DFT results

Crystal & Symmetry & System & Theory & Remark & Result \\
\hline
MgZr & P4/nmm & (101) slab, thickness t = 8.7 Å & LDA & - & workfunction 3.78 eV \\
ScNi$_2$Zn$_{10}$ & P-1 & neutral Sc-on-Ni antisite (Sc$_{\mathrm{Ni}}$) (site 2 of 2), 26-site supercell & r²SCAN & - & average displacement of first-nearest-neighbor atoms away from the defect site 0.136 angstrom; largest displacement of a host atom 0.255 angstrom \\
BaScIrO$_6$ & P312 & - & HSE06 & doubtful: it includes the strain energy of another functional's geometry & heat of formation -1.84 eV per atom \\
Nb$_3$WS$_8$ & Cm & - & rev-vdW-DF2 & - & average volume per atom 18.9 Å3/atom \\
LaYAu$_4$ & P4/mmm & (110) slab, thickness t = 10.6 Å & r²SCAN+rVV10 & - & density of states within about 0.2 eV of the Fermi energy 0.472 states/eV per atom \\
K2HgSnSe4 & I-42m & neutral Hg vacancy, 32-atom cell & LDA & - & net spin magnetic moment per cell 1.985 μB; highest spin magnetic moment among all atomic sites 0.246 μB \\
Ba4Sr4Ca5 & I4/m & (100) surface, 22.2 Å film & r²SCAN & - & density of states within about 0.2 eV of the Fermi energy 1.337 states/eV per atom \\
TiP$_2$O$_6$F$_2$ & P-3 & 2D sheet, number of layers: 1 & r²SCAN+D3(BJ) & - & E$_{vac}$ − E$_{VBM}$ 8.83 eV \\
NbW$_6$Mo$_5$ & Immm & (001) slab, thickness t = 6.7 Å & r²SCAN & - & specific surface energy 3.41 J m-2 \\
ScFeGe & I4/mmm & (100) slab, thickness t = 7.8 Å & HSE06 & - & total magnetic moment per atom 0.71 μ_B/atom \\
FeCoGaSi & F-43m & - & PBEsol & without LO-TO splitting & top zone-centre optical mode 307 1/cm \\
Ta$_2$Rh$_3$ & Fdd2 & (010) slab, thickness t = 6.6 Å & HSE06 & - & density of states within about 0.2 eV of the Fermi energy 0.591 states/eV per atom \\
K$_2$CuO$_2$ & - & (110)-cut slab, thickness ≈ 11 Å, indices referred to the ordered cell, Hg substituted for the outermost Cu & HSE06 & doubtful & calculated E$_g$ 2.02 eV \\
MoReSe$_4$ & Pmmn & 2D sheet, number of layers: 1 & MS-PBEl & doubtful: it includes the strain energy of another functional's geometry & heat of formation -0.34 eV per atom \\
Zr$_4$SiC$_2$ & P2$_1$/m & neutral vacancy on the Zr sublattice (V$_{\mathrm{Zr}}$) (16-fold site), 28-atom simulation cell, with respect to the elemental phases & HSE06 & doubtful: it includes the strain energy of another functional's geometry & energy of formation 4.64 eV \\
MgSc$_2$Se & R-3m & (11-20) slab, thickness t = 5.4 Å & r²SCAN & - & specific surface energy 1.02 J m-2 \\